{"compound": "amorphous ternary oxide containing indium and zinc in a mole ratio of 5 to 1", "system": "In atom (bonded to 4 O and 1 H; to 5 O without the defect; 2.18 Å from the defect) at an O vacancy holding two H (charge +2; as one H on metal and a hydroxyl; the missing O was bonded to 2 In and 1 Zn; nearest metals Zn at 1.8 Å, In at 2.2 Å, In at 2.5 Å, In at 3.4 Å and In at 3.4 Å)", "method": "DFT-r2SCAN", "remark": "not checked against measurements; a learned potential made the glass; without the cell's charged background, about 0.2 eV higher per unit of positive charge; with the core hole its sign may differ", "initial-state In 1s binding energy relative to the average for indium in the defect-free film [eV]": 0.62, "initial-state In 1s core-level binding energy shift relative to the same atom in the defect-free structure [eV]": 0.74}
{"compound": "aqueous oxidation of the Si-Ge bond of SiH2-Ge on an edge of a ten-atom cage cut from silicon and capped with H, as on a (100) face, with Si elsewhere (a cluster model of SiGe) by H2O2", "system": "stepwise oxidative pathway, 1 M etchant, 3 added explicit waters", "method": "r²SCAN-D4/SMD//B3LYP-D4", "remark": "this method missed its lab check; ωB97M-V's barriers for Ge and SiGe are far above those from measured etch rates", "maximum Gibbs energy rise from the reactants or any minimum to a later transition state at 25 °C [kJ/mol]": 84.0, "decadic logarithm of the Eyring–Polanyi rate per bond in s⁻¹ at 25 °C with etchant at 1 mol dm⁻³": -1.9}
{"compound": "the reaction SiI2N(CH3)2* → N(CH3)2* + SiI2* on Si-terminated ZrSi2(021) (axes c < a < b)", "method": "RPBE//rev-vdW-DF2", "remark": "not checked against measurements", "ΔE_r (each adsorbed species calculated separately) [eV]": -0.74}
{"compound": "Mo((CH3)3CN)2(N(CH3)2)2 adsorbed on Mo(321) precovered with 16.2 B per nm²", "system": "in-plane cell area 1.67 nm²", "method": "rev-vdW-DF2", "remark": "an adsorbed state may be short-lived", "d_min(Mo–B), adsorbate Mo to surface B [Å]": 2.35, "shortest Mo-Mo bond length at the adsorbate/surface interface [Å]": 3.43, "d_min(N–B), adsorbate N to surface B [Å]": 1.44, "largest C-C bond length inside the adsorbate [Å]": 1.54, "max. Mo-N bond length (adsorbate) [Å]": 2.39, "max. C-N bond length (adsorbate) [Å]": 1.50}
{"compound": "ZnO (P63mc) with Tl on 1.39% of the Zn sites (5.9×10²⁰ cm⁻³)", "system": "periodic array of neutral dopants, at the undoped r2SCAN lattice, no spin-orbit coupling", "method": "LAK on r²SCAN geometries", "remark": "not checked against measurements; its carriers are neither clearly free nor bound", "theoretical mean energy of the majority-spin in-gap impurity band above the valence band maximum [eV]": 1.38, "theoretical lower edge of the spin-up (majority) impurity band in the bandgap relative to E_V [eV]": 1.03, "theoretical highest energy of the dopant-induced gap band in the majority spin channel with respect to the VBM [eV]": 1.47, "degree of filling of the spin-majority impurity band in the forbidden gap [%]": 93, "projection of the spin-up (majority) in-gap impurity band onto the Tl atom [%]": 30, "weight of the majority-spin in-gap impurity band on the neighbors of Tl [%]": 41}
{"compound": "interstitially incorporated Sn in amorphous HfO2", "system": "E_F halfway between the valence and conduction band edges", "method": "HSE06 on r²SCAN geometries", "remark": "not checked against measurements; a learned potential made the glass", "most stable charge state [e]": 2}
{"compound": "titanium diboride", "space_group": "P6/mmm", "system": "substitutional Fe impurity at the B site", "method": "RPBE on r²SCAN geometries", "remark": "not checked against measurements; may not be converged with the cell's size", "heat of solution of iron (references: bulk Fe and bulk B) [eV]": 4.78}
{"compound": "bare Ru(0001) surface", "system": "band of the rock of CH3 bonded to Ru and Si (the 3rd highest in wavenumber of 3 such; 2 modes per cell) at the reacting site before the step SiMe3* → SiMe2* + Me* (earlier: SiMe3(NMe2) dissociates at its bond to NMe2), in-plane cell area of 1.0 nm²", "method": "DFT-PBEsol", "remark": "not checked against measurements", "absolute IR intensity A per cell (E-field perpendicular to the surface) [km/mol]": 0.0}
{"compound": "zinc-blende gallium arsenide", "space_group": "F-43m", "system": "substitutional Au impurity at the Ga site, charge 0, spin 1, about C3v symmetry, nucleus: As with 4 Ga at 2.45 to 2.47 Å, 6.19 Å from the atom with the most spin, mean of 6 alike", "method": "DD-PBE0 on HSE06 geometries", "remark": "the ground state is unsure; sensitive to the k-mesh; rough, as it's sensitive to the k-mesh; the sign means little, as η is near 1", "arsenic-75 quadrupolar coupling constant C_Q [MHz]": 8.62}
{"compound": "C2H5 on the (111) surface of iridium precovered with 4.8 iodine atoms per nm²", "system": "in-plane cell area 1.03 nm²", "method": "RPBE//rev-vdW-DF2", "remark": "the same calculation in rev-vdW-DF2 missed its lab check on clean surfaces", "energy of formation from CH4(g) and H2(g) [eV]": 2.30, "ΔE_ads relative to the clean surface (positive = weaker adsorption) [eV]": 0.72}
{"compound": "gas-phase silylation reaction YCl3 + SiHCl3 → Y(SiCl3)Cl2 + HCl", "method": "ωB97M-V//ωB97X-D3(BJ)", "remark": "not checked against measurements; a species has a lower isomer; an atom bridges the metal and another atom in the product", "molar reaction enthalpy Δ_rH at T = 298 K [kJ/mol]": 148.0, "ΔG_rxn (100 °C, 1 bar) [kJ/mol]": 151.1, "ΔG_rxn (200 °C, 1 bar) [kJ/mol]": 152.6, "ΔG_rxn (300 °C, 1 bar) [kJ/mol]": 154.1, "ΔG_rxn (400 °C, 1 bar) [kJ/mol]": 155.5}
{"compound": "α-quartz SiO2(0001) with 9.7 F per nm², after adsorption of 4.2 HF per nm²", "system": "surface area of 1.44 nm² per cell", "method": "RPBE//r²SCAN+rVV10", "remark": "a rebuilt layer, which a real surface needn't reach", "vacuum level offset between the modified and unmodified surfaces (modified minus unmodified), referenced to the bulk-like region of the slab [eV]": 0.07}
{"compound": "one oxygen atom introduced into the amorphous Ti60Ni40 structure", "system": "without quantum tunnelling, averaged across cells", "method": "r²SCAN + harmonic transition-state theory", "remark": "not checked against measurements; for H in metallic glasses such barriers are mostly above the measured ones; a learned potential made the glass; may be off by several orders of magnitude", "common logarithm of the diffusion coefficient D (m² s⁻¹) at 25 °C": -44.4, "common logarithm of the diffusion coefficient D (m² s⁻¹) at 100 °C": -36.8, "common logarithm of the diffusion coefficient D (m² s⁻¹) at 400 °C": -23.3}
{"compound": "aluminum", "space_group": "Fm-3m", "system": "Ag impurity on the (111) surface, unreconstructed stepped (332) surface, 13.1 Å wide terraces, close-packed B steps with triangular microfacets, one first-layer Al at the terrace center replaced by Ag every 8.5 Å parallel to the step", "method": "DFT-PBEsol", "remark": "converged only to about 0.04 eV", "ΔΦ relative to the clean surface [eV]": 0.01}
{"compound": "the first transition state in the aqueous cleavage of the Si-O bond of Si(OH)F2-OSiH3 (a cluster model of SiO2) by H3PO4", "system": "6 further explicit waters, etchant at 1 mol/L, associative path; at this point: Si-O forms", "method": "ωB97M-V/SMD//B3LYP-D4", "Wiberg bond index (WBI) for the Si-O bond to the departing group": 0.72, "intrinsic atomic orbital (IAO) charge on the Si center [e]": 1.99, "IAO charge on the leaving O [e]": -1.02, "Wiberg index for the partially formed Si-O bond": 0.23}
{"compound": "hexagonal La2O3", "space_group": "P-3m1", "system": "interstitial O, net spin 0 μB at charge 0 and 1 μB at charge -1, in a metastable form at charge 0", "method": "DFT-HSE06", "remark": "a lower electronic state was found; one charge is never the lowest (negative U); one vibration describes it poorly; the host also self-traps holes; from an extrapolated curve; such barriers missed their lab check, and real ones can be far lower", "nonradiative hole capture barrier in the Marcus approximation, charge state -1 before capture [eV]": 0.12}
{"compound": "gas-phase dissociative electron attachment e⁻ + Ni(MeCp)H → Ni(MeCp) + H⁻", "method": "CCSD(T)//ωB97X-D3(BJ)", "remark": "not checked against measurements", "thermodynamic threshold energy at 0 K [eV]": 2.10}
{"compound": "θ-Al2O3", "space_group": "C2/m", "system": "Cl on O's site next to a vacancy of O, in the lowest form on its migration path", "method": "DFT-HSE06", "remark": "a rival form or path lies close; not checked against measurements", "relaxation volume in charge state +1 with the Fermi level at the valence band maximum [Å³]": 6.6, "relaxation volume (charge state +1, electron reservoir at the CBM) [Å³]": 13.9}
{"compound": "aminated monoclinic HfO2(001) covered with bridging NH2 (3.8 per nm²) and bridging OH (3.8 per nm²)", "system": "band of the O-H stretch of hydrogen-bonded OH bonded to two Hf (the higher in wavenumber of 2 such; one mode per cell) at the reacting site after the step N-H* + MoO2Cl2 → N-MoO2Cl* + HCl, in-plane cell area of 1.1 nm²", "method": "rev-vdW-DF2", "remark": "the product may have lower forms", "mean bond length ⟨r⟩ of the stretching bonds [Å]": 1.018}
{"compound": "a shorted capacitor of wurtzite Al0.67Sc0.33N (0001) between Ir(111) electrodes", "system": "8 cation planes thick, ordered alloy with zigzag chains of the rarer cation, fcc Ir strained to fit the film, abrupt single-domain model, polarized from bottom to top, with one N moved from the film's outermost layer into the electrode at the bottom interface, one per 55 Å², neutral cell, planes counted from the interface that the polarization points away from", "method": "r²SCAN+rVV10", "remark": "not checked against measurements", "out-of-plane polar cation–anion displacement in cation layer 7 [Å]": 0.53, "out-of-plane polar cation–anion displacement in cation layer 8 [Å]": 0.54}
{"compound": "interstitial-type In defect near the boundary of non-crystalline HfO2 on non-crystalline In3GaZn2O8", "system": "1.0 Å into the amorphous HfO2 from interface 1, bonded to 4 O at charge +3, bonded to 1 In + 3 O at charge +1", "method": "HISS", "remark": "one site in one model; a metastable level in HSE06; includes a wider rearrangement of the stack; not converged with the cell's size; the same calculation in HSE06 missed its lab check", "thermodynamic transition level ε(+3/+2) relative to the valence band maximum of amorphous In3GaZn2O8 [eV]": 2.74, "thermodynamic transition level ε(+2/+1) relative to the valence band maximum of amorphous In3GaZn2O8 [eV]": 1.82}
{"compound": "wurtzite aluminum nitride", "space_group": "P63mc", "system": "substitutional Ru impurity at the Al site, charge +2, spin 1/2, about Cs symmetry, nucleus: Al with 4 N at 1.85 to 2.01 Å, 3.03 Å from the atom with the most spin", "method": "PBEsol on HSE06 geometries", "e²qQ/h of ²⁷Al [MHz]": 12.5, "spin-up minus spin-down electron count in the atom's Voronoi cell [electrons]": 0.014}
{"compound": "disilicon dinitride oxide", "system": "lattice N atom given an initial recoil energy, Si2N2O-type structure (a > b > c), 3 Si neighbours, 200 atoms, 0 K, knock-on launched ≈3° from [001], 63° off the nearest bonded-neighbour direction, 0.2 Å impact parameter with the N atom 4.8 Å ahead, single 61.6 eV recoil", "method": "r²SCAN molecular dynamics", "PKA displacement at t = 25.85 fs [Å]": 2.13, "PKA displacement at t = 39.23 fs [Å]": 2.55, "PKA displacement at t = 57.89 fs [Å]": 3.10, "PKA displacement at t = 87.37 fs [Å]": 3.56, "PKA displacement at t = 129.7 fs [Å]": 3.49, "PKA displacement at t = 195.41 fs [Å]": 3.20}
{"compound": "InSb (space group F-43m) doped with 4.5×10²⁰ cm⁻³ Sn occupying 3.12% of the In sublattice", "system": "periodically arranged neutral impurities, cell dimensions from r2SCAN+rVV10 for the undoped crystal, no spin-orbit interaction", "method": "LAK on r²SCAN geometries", "remark": "not checked against measurements", "VBM shift upon doping, with host-core alignment [eV]": -0.035, "Bloch character retained by the valence band edge [%]": 100, "tin character of the valence band edge [%]": 0.5, "ΔE_C on doping (host-core aligned) [eV]": -0.112, "conduction-band-edge spectral weight after doping [%]": 92, "Sn character of the CBM [%]": 3.7}